DFT results

HT-clinoenstatite MgSiO<sub>3</sub>, under uniaxial strain of -0.5% in the [100] direction
functional: PET-OMAD-S (machine-learned potential)
ΔE vs. the undeformed cell: 0.105 meV atom⁻¹
applied uniaxial stress (σ > 0 for tension): -0.622 GPa

PbGe2Se3 [P-3m1], +1.6% biaxial strain in the (0001) plane, other dimensions held
functional: MACE-MPA-0 (machine-learned potential)
ΔE vs. the undeformed cell: 4.527 meV atom⁻¹
mean in-plane stress σ<sub>∥</sub> (positive = tensile): 1.755 GPa

Si2CGe [P3m1], +2.25% uniaxial strain along [1-100], other dimensions held
functional: CHGNet 0.3.0 (machine-learned potential)
ΔE vs. the undeformed cell: 3.460 meV atom⁻¹
applied uniaxial stress (σ > 0 for tension): 3.210 GPa

wurtzite InSb, +2.4% (11-20) biaxial strain
functional: PET-OMAD-S+D3(BJ) (machine-learned potential)
ΔE vs. the undeformed cell: 9.022 meV atom⁻¹
mean in-plane stress σ<sub>∥</sub> (positive = tensile): 1.860 GPa

cubic CsPbF<sub>3</sub>, -2% (001) biaxial strain
functional: WC
ΔE vs. the undeformed cell: 6.173 meV atom⁻¹
mean in-plane stress σ<sub>∥</sub> (positive = tensile): -2.352 GPa

Zn<sub>5</sub>SSe<sub>3</sub>Te [No. 44], +1.5% (001) biaxial strain
functional: Stillinger-Weber (force field)
ΔE vs. the undeformed cell: 3.733 meV atom⁻¹
mean in-plane stress σ<sub>∥</sub> (positive = tensile): 1.692 GPa

cubic Ag2O [Pn-3m], -2.4% biaxial strain in the (001) plane
functional: PET-OMAD-S+D3(BJ) (machine-learned potential)
ΔE vs. the undeformed cell: -1.696 meV atom⁻¹
mean in-plane stress σ<sub>∥</sub> (positive = tensile): 0.516 GPa

indium gallium arsenide (In<sub>5</sub>GaAs<sub>6</sub>) [No. 8], +1.2% (001) biaxial strain
functional: PBE
ΔE vs. the undeformed cell: 2.604 meV atom⁻¹
mean in-plane stress σ<sub>∥</sub> (positive = tensile): 1.223 GPa